Computed values

According to PET-MAD-S 1.6 (machine-learned potential), Zr2N2Te (P63/mmc) (biaxial ε_∥ = +2%, (0001) plane) has a lowest ω_opt(Γ) (< 0 if imaginary) of 62.80 cm-1.